formula & symmetry & system & theory & remark & electron affinity [eV] \\
\hline
CuIn2Se3Cl & Cm & (010) surface, 4.1 Å film & HSE06 & - & 4.33 \\
Cu$_{2}$HfSSe$_{2}$ (001) & C2/m & t$_{film}$ = 13.3 Å & HISS & - & 3.50 \\
wolframite-type gallium niobate (010) & - & t$_{film}$ = 5.6 Å & HSE06 & doubtful: the cells may differ in a second way, such as a distortion that only some of them made, so their differences needn't come from the stated change & 3.22 \\
silver gallium telluride (100) & P2$_{1}$/c & t$_{film}$ = 7.6 Å & HISS+SOC & - & 3.21 \\